Crystal, Symmetry, Theory, Remark, Energy of mixing from Pt2AgGa and Pd2AgGa in the P4/mmm structure [meV/atom]
PdPt3Ag2Ga2, I4mm, AM05, doubtful: it includes the strain energy of another functional's geometry, -4.009